1. SnPb$_{4}$SeTe$_{4}$ (C2/m, no. 12): HSE heat of formation -0.45 eV atom⁻¹
2. AuGaSSe (R3m, no. 160): HSE06+D3(BJ) heat of formation -0.05 eV atom⁻¹
3. MgCdTe2 (R3m): GGA-PBEsol heat of formation -0.61 eV atom⁻¹
4. Mg$_{2}$GeSe$_{4}$ (Fd$\bar{3}$m, no. 227): rSCAN heat of formation -0.87 eV atom⁻¹